Mo(110) surface covered by half a monolayer of oxygen on triply coordinated sites in a (2×1) pattern, reaction [C4H9S]* + MoCl5 → Cl* + [C4H9S]MoCl4 at a full inhibitor layer of butanethiol (bound by BuSH → C4H9S* + ½ H2; 5.0 per nm²), 1.82 nm² cell, gas at 10 Pa by transition-state theory on r2SCAN+rVV10 (remark: not checked against measurements; each molecule is taken to wait as the bound ion; the separated products may be too high; with estimated vibrations) -> Arrhenius activation energy for desorption of the gaseous product at 400 °C 1.53 eV, log10(ν_des / s⁻¹) of the gaseous product at 400 °C 19.6, log10(k_des/s⁻¹) of the gaseous product at 400 °C 8.1
amorphous HfO2 with 6.7 OH per nm², reaction Hf(NMe2)4 → HfC8H24N4(H)* (in which the surface's O-H bond parts, with what it took from the surface in brackets; Hf(NMe2)4 = tetrakis(dimethylamido)hafnium) at a full inhibitor layer of (3-aminopropyl)triethoxysilane (bound by APTES + H* → SiC7H18NO2* + C2H6O; 1.7 per nm²), less one molecule per cell,, 1.19 nm² cell by HSE06-D3(BJ)//r2SCAN+rVV10 (remark: not checked against measurements; one patch of a glass that a learned potential made; the reference layer relaxed to a lower form) -> reaction energy with the products still adsorbed, referenced to the separated reactants -2.33 eV
amorphous Ta2O5 surface bearing 4.7 OH groups per nm², (1,3-cyclohexadiene)(p-cymene)ruthenium adsorbed, 1.27 nm² cell by transition-state theory on HSE06-D3(BJ)//r2SCAN+rVV10 (remark: not checked against measurements; one patch of a glass that a learned potential made; the slab has a lower form) -> activation energy for molecular desorption from the Arrhenius equation at 250 °C 1.59 eV, 150 °C rate constant for desorption as the intact molecule, as log10(k/s⁻¹) 0.1, 250 °C rate constant for desorption as the intact molecule, as log10(k/s⁻¹) 3.7, 350 °C rate constant for desorption as the intact molecule, as log10(k/s⁻¹) 6.2, 450 °C rate constant for desorption as the intact molecule, as log10(k/s⁻¹) 7.9
clean (0001) facet of Ru, reaction CoCp2 → C10H9Co* + H* (by C-H scission; CoCp2 = bis(cyclopentadienyl)cobalt) at a full inhibitor layer of aniline (bound by aniline → C6H6N* + ½ H2; 1.9 per nm²), 1.57 nm² cell, gas at 10 Pa by transition-state theory on r2SCAN+rVV10 (remark: not checked against measurements; assumes that the H is carried off; with estimated vibrations) -> log10(net TOF / s⁻¹) at 150 °C, without competing reactions 4.3, log10(net TOF / s⁻¹) at 250 °C, without competing reactions 4.2, log10(net TOF / s⁻¹) at 350 °C, without competing reactions 4.2
bare TiN(100), reaction AlHMe2 → C2H6Al* + H* (by C-H scission, on the surface's metal atoms; AlHMe2 = hydridodimethylaluminium) at a full inhibitor layer of butanethiol (bound by BuSH → C4H9S* + ½ H2; 5.6 per nm²), 1.78 nm² cell, gas at 10 Pa by transition-state theory on rev-vdW-DF2//r2SCAN+rVV10 (remark: not checked against measurements; an unconfirmed saddle; its electronic state is in doubt; other bonds change too; the inhibitors move aside, over an unknown barrier; the reference layer relaxed to a lower form; with estimated vibrations) -> log10 k_fwd (k_fwd in s⁻¹, adsorbed reactant) at 250 °C -11.0
clean (110) facet of W, reaction C3H7O* → C3H7* + O* at a full inhibitor layer of isopropanol (bound by iPrOH → C3H7O* + ½ H2; 4.0 per nm²), 1.48 nm² cell by transition-state theory on rev-vdW-DF2//r2SCAN+rVV10 (remark: r2SCAN+rVV10 missed its lab check on layers' densities and losses; a higher saddle may lie on the way; an unconfirmed saddle; an upper limit; its electronic state is in doubt; with estimated vibrations) -> Arrhenius activation energy in the forward direction at 250 °C 0.69 eV, log10 of the first-order rate constant of the forward reaction in s⁻¹ at 250 °C 6.9, base-10 logarithm of the per-site forward rate in s⁻¹ at 250 °C, assuming no reverse reaction 6.9
hydroxylated rutile SnO2(110) with terminal and bridging OH at 4.7 and 4.7 per nm² respectively, reaction O-H* + Ru(tmm)(CO)3 → O-Ru(CO)3(tmm·H)* (Ru(tmm)(CO)3 = tricarbonyl(trimethylenemethane)ruthenium) at a full inhibitor layer of (dimethylamino)trimethylsilane (bound by SiMe3(NMe2) + H* → SiC3H9* + C2H7N; 2.3 per nm²), 1.29 nm² cell, gas at 10 Pa by transition-state theory on HSE06-D3(BJ)//r2SCAN+rVV10 (remark: not checked against measurements; from a constrained structure, not a true saddle; other bonds change too; sensitive to the slab's thickness; the final products' energy is unknown; with estimated vibrations) -> log10(net TOF / s⁻¹) at 150 °C, without competing reactions -38.0, log10(net TOF / s⁻¹) at 250 °C, without competing reactions -30.9, log10(net TOF / s⁻¹) at 350 °C, without competing reactions -26.0
amorphous Al2O3 surface bearing 7.2 OH groups per nm², reaction C4H7O2* + H2 → nPrCOOH + H* at a full inhibitor layer of butanoic acid (bound by nPrCOOH + OH* → C4H7O2* + H2O; 4.5 per nm²), 1.11 nm² cell by ωB97M-V//r2SCAN+rVV10 (remark: r2SCAN+rVV10 missed its lab check on layers' densities and losses; one patch of a glass that a learned potential made; the reference surface relaxed to a lower form; the slab has a lower form) -> reaction energy with the products still adsorbed, referenced to the separated reactants 1.32 eV, reaction energy to the fully separated products, referenced to the separated reactants 2.19 eV, desorption energy of the gaseous by-product 0.87 eV